Calculated properties

[r²SCAN] Pr(HF)(BF4)2F [P21/m, no. 11]: mean Bader atomic volume of praseodymium = 16.0 Å³, mean Bader atomic volume of boron = 1.0 Å³, mean Bader atomic volume of hydrogen = 0.9 Å³, mean Bader atomic volume of fluorine = 15.2 Å³
[r2SCAN shifted to the HSE06 gap] Ba3PoO6 [P21/c]: RI (long-wavelength limit) = 1.96, electronic contribution to the dielectric constant = 3.86, n(589 nm) = 2.02, long-wavelength Δn = 0.021, birefringence at a wavelength of 589 nm = 0.023, ν_d = 23
[r²SCAN] Cu10Ge3 [P63, no. 173]: cell volume per atom = 12.5 Å³/atom
[r2SCAN+U+rVV10] TlAgFe2Cl8 [R-3, no. 148]: m* of holes parallel to the (001) plane = 12 m_0, m_h* along c = 22 m_0